Computed values

crystal & system & functional & remark & result \\
\hline
an isolated pair of neutral Li and Lu atoms & lowest electronic state found, head-on collision, by centre-of-mass energy & scalar-relativistic LDA & not checked against measurements & classical turning point at 1000 eV 0.3435 Å; classical turning point at 3000 eV 0.2168 Å \\
pair of neutral F and Sc atoms in vacuum & lowest electronic state found, head-on collision, by centre-of-mass energy & scalar-relativistic LDA & not checked against measurements & classical turning point at 1000 eV 0.3748 Å; classical turning point at 3000 eV 0.2304 Å \\
pair of neutral Zr and Tl atoms in vacuum & lowest electronic state found, head-on collision, by centre-of-mass energy & scalar-relativistic LDA & not checked against measurements & classical turning point at 300 eV 0.981 Å; classical turning point at 1000 eV 0.735 Å; classical turning point at 3000 eV 0.535 Å \\
pair of neutral Kr and Sr atoms in vacuum & lowest electronic state found, head-on collision, by centre-of-mass energy & scalar-relativistic PBE0 & not checked against measurements & classical turning point at 1000 eV 0.629 Å; classical turning point at 3000 eV 0.4466 Å \\
pair of neutral S and Pb atoms in vacuum & lowest electronic state found, head-on collision, by centre-of-mass energy & scalar-relativistic r2SCAN & not checked against measurements & classical turning point at 300 eV 0.855 Å; classical turning point at 1000 eV 0.614 Å; classical turning point at 3000 eV 0.428 Å \\
pair of neutral Ni and Bi atoms in vacuum & lowest electronic state found, head-on collision, by centre-of-mass energy & scalar-relativistic r2SCAN & not checked against measurements; lacks spin-orbit coupling, which matters here & classical turning point at 1 eV 1.895 Å; classical turning point at 3 eV 1.797 Å; classical turning point at 10 eV 1.620 Å; classical turning point at 30 eV 1.403 Å; classical turning point at 100 eV 1.145 Å; classical turning point at 300 eV 0.908 Å \\
pair of neutral Mg and Fe atoms in vacuum & lowest electronic state found, head-on collision, by centre-of-mass energy & scalar-relativistic MP2 & not checked against measurements & classical turning point at 1 eV 1.959 Å; classical turning point at 3 eV 1.728 Å; classical turning point at 10 eV 1.421 Å; classical turning point at 100 eV 0.876 Å; classical turning point at 300 eV 0.637 Å; classical turning point at 1000 eV 0.4264 Å \\
pair of neutral Mn and Sr atoms in vacuum & lowest electronic state found, head-on collision, by centre-of-mass energy & scalar-relativistic Hartree-Fock & not checked against measurements & classical turning point at 1 eV 2.912 Å; classical turning point at 3 eV 2.365 Å; classical turning point at 10 eV 1.785 Å; classical turning point at 30 eV 1.372 Å; classical turning point at 100 eV 1.047 Å; classical turning point at 300 eV 0.810 Å \\
pair of neutral Ca and Sb atoms in vacuum & lowest electronic state found, head-on collision, by centre-of-mass energy & scalar-relativistic Hartree-Fock & not checked against measurements & classical turning point at 1 eV 2.504 Å; classical turning point at 3 eV 2.255 Å; classical turning point at 10 eV 1.843 Å; classical turning point at 30 eV 1.496 Å; classical turning point at 100 eV 1.158 Å; classical turning point at 300 eV 0.860 Å \\
pair of neutral Be and Ar atoms in vacuum & lowest electronic state found, head-on collision, by centre-of-mass energy & scalar-relativistic PBE0 & not checked against measurements & classical turning point at 1000 eV 0.2715 Å; classical turning point at 3000 eV 0.1473 Å \\
pair of neutral Cl and Cu atoms in vacuum & lowest electronic state found, head-on collision, by centre-of-mass energy & scalar-relativistic ωB97M-V & not checked against measurements & classical turning point at 1 eV 1.535 Å; classical turning point at 3 eV 1.474 Å; classical turning point at 10 eV 1.338 Å; classical turning point at 30 eV 1.145 Å; classical turning point at 100 eV 0.895 Å; classical turning point at 300 eV 0.691 Å \\
an isolated pair of neutral Sc and Xe atoms & lowest electronic state found, head-on collision, by centre-of-mass energy & scalar-relativistic r2SCAN & not checked against measurements & classical turning point at 1000 eV 0.613 Å; classical turning point at 3000 eV 0.4247 Å \\
pair of neutral Br and Pb atoms in vacuum & lowest electronic state found, head-on collision, by centre-of-mass energy & scalar-relativistic Hartree-Fock & not checked against measurements; lacks spin-orbit coupling, which matters here & classical turning point at 1 eV 2.069 Å; classical turning point at 3 eV 1.968 Å; classical turning point at 10 eV 1.771 Å; classical turning point at 30 eV 1.524 Å; classical turning point at 100 eV 1.223 Å \\
pair of neutral Mg and Te atoms in vacuum & lowest electronic state found, head-on collision, by centre-of-mass energy & scalar-relativistic PBE0 & not checked against measurements & classical turning point at 1 eV 1.943 Å; classical turning point at 3 eV 1.826 Å; classical turning point at 10 eV 1.599 Å; classical turning point at 30 eV 1.317 Å; classical turning point at 100 eV 1.013 Å; classical turning point at 300 eV 0.777 Å \\
pair of neutral B and Ne atoms in vacuum & lowest electronic state found, head-on collision, by centre-of-mass energy & scalar-relativistic LDA & not checked against measurements & classical turning point at 1 eV 1.589 Å; classical turning point at 3 eV 1.269 Å; classical turning point at 10 eV 0.985 Å; classical turning point at 30 eV 0.779 Å; classical turning point at 100 eV 0.575 Å; classical turning point at 300 eV 0.3987 Å \\
pair of neutral Si and Rh atoms in vacuum & lowest electronic state found, head-on collision, by centre-of-mass energy & scalar-relativistic PBE0 & not checked against measurements & classical turning point at 1 eV 1.584 Å; classical turning point at 3 eV 1.527 Å; classical turning point at 10 eV 1.399 Å; classical turning point at 30 eV 1.222 Å; classical turning point at 100 eV 0.993 Å; classical turning point at 300 eV 0.764 Å \\